First-principles data

MoCu2 [I4/mmm]
functional: GGA-PBEsol
lowest optical phonon at the zone centre (negative if imaginary): 157.0 cm⁻¹

Ca4ZnO5 [I4], +1.8% shear strain between [001] and [110]
functional: GGA-PBEsol
lowest optical phonon at the zone centre (negative if imaginary): 101.4 cm⁻¹

CdInAlSe3Te [P1]
functional: r²SCAN
lowest optical phonon at the zone centre (negative if imaginary): 55.07 cm⁻¹
mean electronic relative permittivity: 6.539
long-wavelength refractive index (mean over directions): 2.557

TaNiIr2 [I-4m2]
functional: MACE-MPA-0 (machine-learned potential)
lowest optical phonon at the zone centre (negative if imaginary): 102.8 cm⁻¹

K2ZnGeCl6 [R3]
functional: PET-OMat-S (machine-learned potential)
lowest optical phonon at the zone centre (negative if imaginary): 32.97 cm⁻¹

AgCuZnGeTe4 [I-4]
functional: GGA-PBEsol
lowest optical phonon at the zone centre (negative if imaginary): 40.37 cm⁻¹
mean lattice thermal conductivity at 300 K: 3.844 W/(m K)
lattice thermal conductivity across the c axis at 300 K: 4.032 W/(m K)
lattice thermal conductivity along the c axis at 300 K: 3.467 W/(m K)
mean lattice thermal conductivity at 300 K with a single isotope of each element: 3.894 W/(m K)

ordered CdS0.6Se0.4 [R-3m]
functional: GGA-PBEsol
lowest optical phonon at the zone centre (negative if imaginary): 24.23 cm⁻¹

Pb3CdSe2Te2 [R3m]
functional: GGA-PBEsol
lowest optical phonon at the zone centre (negative if imaginary): 39.91 cm⁻¹

CuSnBi [F-43m], external pressure of 1.5 GPa
functional: PET-OMAD-S (machine-learned potential)
lowest optical phonon at the zone centre (negative if imaginary): 92.28 cm⁻¹

HfAuAgZn [F-43m]
functional: r²SCAN
lowest optical phonon at the zone centre (negative if imaginary): 99.61 cm⁻¹

CdHg2ZnTe4 [P-4m2]
functional: LDA
lowest optical phonon at the zone centre (negative if imaginary): 25.17 cm⁻¹

SrV2PdO8 [P-3]
functional: r2SCAN+D3(BJ)-ATM
lowest optical phonon at the zone centre (negative if imaginary): 64.42 cm⁻¹
mean electronic relative permittivity: 5.421
long-wavelength refractive index (mean over directions): 2.328
birefringence (extraordinary less ordinary index): -0.229